| Formula | Symmetry | System | Functional | Remark | Result |
|---|---|---|---|---|---|
| the reaction CH3O* → HCHO* + H* on Ir(111) | - | - | optB88-vdW//rev-vdW-DF2 | not checked against measurements | energy change of the surface reaction, each species adsorbed on its own -0.31 eV |
| beta-Si3N4 | P63/m | Si on N's site next to a vacancy of N, on the N site with 3 Si neighbours at a mean 1.73 Å and the N site with 3 Si neighbours at a mean 1.74 Å, net spin 0 μB at charge +2 and 1 μB at charge +1, in a metastable form at charge +2 | DD-r²SCAN | such values missed their lab check | FWHM at 0 K of the luminescence from electron capture by a centre of charge +2 0.60 eV; luminescence band width at 0 K for capture of a hole by the defect with charge +1 0.56 eV |
| the gas-phase reaction Ti(C5Me5)F3 → Ti(C5Me5)F2 + F | - | - | a collision-limit estimate on ωB97M(2)//PBE0-D3(BJ) | not checked against measurements | upper limit of log10 k∞ (k∞ in s⁻¹) at 200 °C -42.2; upper limit of log10 k∞ (k∞ in s⁻¹) at 300 °C -31.8; upper limit of log10 k∞ (k∞ in s⁻¹) at 400 °C -24.5 |
| the gas-phase reaction AlH2(NHtBu) → AlH + tBuNH2 | - | - | r²SCAN-D4//PBE0-D3(BJ) | not checked against measurements | single-step enthalpy barrier at 298 K 263.5 kJ/mol |
| adsorbed H2O on Ge(111):Cl with every surface Ge site bearing one Cl | - | molecular adsorption, coverage 0.80 nm⁻² | ωB97M-V//r²SCAN+rVV10 | not checked against measurements | E_ads (negative for stable adsorption) -0.12 eV |
| Si(100)-(2×1) surface made up of H–Si–Si–NH2 dimers with all NH2 groups on one side of the row | - | band of the antisymmetric Si-N stretch of NH bonded to two Si (one mode per cell) at the reacting site after the step N-H* + SiMe3(NMe2) → N-SiMe3* + HNMe2, lateral cell size 1.2 nm² | PBEsol | not checked against measurements; the product may have lower forms | infrared band strength per cell for out-of-plane polarisation 110 km/mol |
| tetragonal BTO | - | Si replacing O, lattice site of multiplicity 1 and Wyckoff letter b, bonded to 2 Ti, bond lengths averaging 2.05 Å | r²SCAN with HSE06 band edges | the perfect host is probably unstable at 0 K | ZPL energy for hole capture by the +2 charge state 2.72 eV; reorganisation energy λ for hole capture by a centre of charge +2 0.59 eV; average phonon energy for hole capture in charge state +2 80 meV; lower bound on the Huang–Rhys factor S for hole capture in charge state +2 7.4; classical barrier height E_b for nonradiative h⁺ capture at q = +2 1.91 eV; luminescence band width at 300 K for capture of a hole by the defect with charge +2 0.54 eV |
| a-InGaZnO (In:Ga:Zn = 1:3:2) | - | O atom (neighbours Ga at 1.92 Å (which has 4 O), Ga at 1.94 Å (4 O), Zn at 2.00 Å (4 O), In at 2.27 Å (5 O); 2.62 Å from the defect) at an O vacancy holding one H (charge +1; as H on metal; the missing O was bonded to 2 In, 1 Ga and 1 Zn; nearest metals Ga at 1.7 Å, In at 2.1 Å, In at 2.6 Å, Zn at 2.6 Å and Ga at 3.7 Å) | LAK on r²SCAN geometries | such values missed their lab check; a learned potential made the glass | C_Q(¹⁷O) -1.51 MHz; η (EFG) 0.55 |
| decomposition of surface-bound BH2OH to surface-bound BHOH and hydrogen adatom on Ru(0001) | - | - | r²SCAN+rVV10//rev-vdW-DF2 | the same calculation in rev-vdW-DF2 missed its lab check | forward barrier E_a,fwd, referenced to the adsorbed reactant 0.07 eV; apparent activation energy relative to the gas-phase reactant -2.43 eV |
| copper dialuminide (CuAl2) | I4/mcm, #140 | Zr in solid solution, chemical potentials bounded by the elemental phases or spontaneous vacancy formation, competing compounds not considered | RPBE on r²SCAN geometries | the same calculation in r2SCAN missed its lab check; this route is in doubt | equilibrium E_a for Al-vacancy-assisted diffusion from the ground-state site, Cu-rich 1.77 eV; Q (V_Al mechanism, equilibrium, Al-rich, from the most stable site) 2.00 eV |
| α-cristobalite SiO2(101) with a single-silanol density of 4.9 nm⁻² | - | band of the Si-O stretch of OH bonded to In and Si (mixed with the motion of the slab's own bonds; one mode per cell) at the reacting site after the step O-H* + InMe3 → O-InMe2* + CH4, lateral cell size 1.6 nm² | PBEsol | not checked against measurements; the product may have lower forms | infrared band strength per cell for out-of-plane polarisation 55 km/mol |
| Al2O3 (amorphous, 7.2 surface OH per nm²) | - | F atom (bonded to Mo; accepting an H bond from O; F-Mo 1.89 Å; one of 4 alike) of intact adsorbed MoF6, at a coverage of 0.90/nm² | PBEsol ΔSCF on r²SCAN+rVV10 geometries | not checked against measurements; one small patch, and a learned potential made the glass; the surface is metastable, as it has a lower form; includes a rearrangement of the slab; at best metastable, as a reacted form is lower; a bond of the surface opens | F 1s XPS chemical shift referenced to the F atom bonded to Mo in the free MoF6 molecule -3.06 eV |
| 4H-SiC(0001), with one H on each top Si atom | - | etch step (*C)3SiH + NF2(g) → (*C)3Si• + NHF2(g) (NF2• taking H), 0.98 nm² cell | HSE06-D3(BJ)//r²SCAN+rVV10 | on the hexagonally stacked one of this polytype's two terraces | theoretical pre-reaction bandgap of the thin slab with surface states 3.44 eV; energy of the highest occupied state of the initial slab, referenced to vacuum -6.51 eV; slab LUMO energy vs. vacuum before the reaction step -3.07 eV; theoretical transition-state bandgap of the thin slab with surface states 2.15 eV; theoretical thin-slab band gap including surface states after the reaction step and removal of any gaseous product 2.21 eV; E_HOMO − E_vac of the slab (after the step, any gaseous product desorbed) -5.64 eV |
| Ti adatom on D0_22 Al3Ti(001) (Al-terminated) | - | ideal surface with the energetically preferred termination | PBEsol | not checked against measurements; its lowest form is Ti on Al's site plus Al adatom; uses lower magnetic states in which it wasn't relaxed | effective energy of formation at 300 °C with respect to the bulk stoichiometric crystal 1.85 eV |
| the gas-phase reaction CoCp(cod) + NH3 → Co(NH2)(cod) + CpH | - | cod: 1,5-cyclooctadiene | transition-state theory on ωB97M-V//PBE0-D3(BJ) | not checked against measurements; the products need a change of spin; the barrier from the reactants' complex may be much higher | log10(k′/s⁻¹), with k′ the pseudo-first-order rate constant at 100 Pa co-reactant and 200 °C -20.7; log10(k′/s⁻¹), with k′ the pseudo-first-order rate constant at 100 Pa co-reactant and 300 °C -16.7; log10(k′/s⁻¹), with k′ the pseudo-first-order rate constant at 100 Pa co-reactant and 400 °C -13.8 |
| t-zirconium dioxide | - | Re replacing Zr, using elemental reference phases for the atomic chemical potentials | r²SCAN with HSE06 band edges | not checked against measurements | formation energy with the Fermi level at midgap 7.31 eV; equilibrium charge state for a mid-gap Fermi level 1 e |
| NO* + * → N* + O* on Cu(111), with * a surface site | - | - | optB88-vdW//rev-vdW-DF2 | the same calculation in rev-vdW-DF2 missed its lab check | forward barrier E_a,fwd, referenced to the adsorbed reactant 1.51 eV |
| niobium triiodide (NbI3) | P63/mcm, #193 | - | rev-vdW-DF2 | has imaginary modes; open d shells are described poorly without a U | volume 35 Å³ per atom |
| a-InGaZnO4 obtained at a quenching rate of 270 K ps⁻¹ | - | O atom (bonded to 1 In and 2 Ga; 3.91 Å from the defect) at an O vacancy holding two H (charge +2; as one H on metal and a hydroxyl; the missing O was bonded to 3 Zn; nearest metals Zn at 1.8 Å, Zn at 2.2 Å, Zn at 2.5 Å, Zn at 3.2 Å and In at 3.7 Å) | r2SCAN | not checked against measurements; a learned potential made the glass; without the cell's charged background, about 0.2 eV higher per unit of positive charge; with the core hole its sign may differ | O 1s XPS binding energy shift (initial-state approximation) referenced to the mean of all O sites in the defect-free film 0.60 eV; O 1s binding energy shift in the initial-state approximation, relative to the same atom without the defect 0.03 eV |
| a (101) superlattice of rutile TiO2 and SiO2 | - | 1 and 1 cation planes in turn, stress-free, space group P21, the ideal rutile cell's axes, single domain at 0 K and fixed strain | PBEsol | the same calculation in r2SCAN+rVV10 missed its lab check; the cell is polar, so this may be a frozen ferroelectric's response; undoped rutile TiO2 comes out much too soft | mean static dielectric constant ε_0 49.2; out-of-plane static relative permittivity 32.8; static relative permittivity along the a axis 61.2; total (electronic + ionic) dielectric constant along b 56.8; static permittivity parallel to the c axis 29.7 |
| bare Pt(111) surface | - | reaction [C5H14NSi]* + MoO2Cl2 → Cl* + [C5H14NSi]MoO2Cl* at a full inhibitor layer of (dimethylamino)trimethylsilane (bound by SiMe3(NMe2) → SiC5H14N* + ½ H2; 1.8 per nm²), 1.67 nm² supercell, gas pressure 10 Pa | transition-state theory on rev-vdW-DF2//r²SCAN+rVV10 | not checked against measurements; from a constrained structure, not a true saddle; the product can fall back, so it assumes a further step that takes 1 s; the top may be a constrained point on the way into the layer; with estimated vibrations | common logarithm of the net per-site reaction rate in s⁻¹ at 250 °C, competition from other reactions ignored -8.9; common logarithm of the net per-site reaction rate in s⁻¹ at 400 °C, competition from other reactions ignored -9.8; common logarithm of the net per-site reaction rate in s⁻¹ at 550 °C, competition from other reactions ignored -10.4 |
| (10-14) MgCl2 surface | - | reaction Mg* + 2 Cl* + en(g) → Mg vacancy + MgCl2(en)(g) (en = ethylenediamine) at a top Mg atom (originally bonded to 5 Cl), lateral cell area of 1.56 nm² | r²SCAN+rVV10 | not checked against measurements | energy change of the overall reaction per etched atom 1.06 eV |
| gaseous CHClBr2 | - | name: dibromochloromethane | ωB97M-V//ωB97X-D3(BJ) | - | ionisation energy (vertical) 10.54 eV |
| perovskite SrTiO3 | - | (111) film at +3% biaxial strain, space group Cc | DD-PBE0 on r²SCAN+rVV10 geometries | not checked against measurements | theoretical VBM–CBM gap 3.7 eV |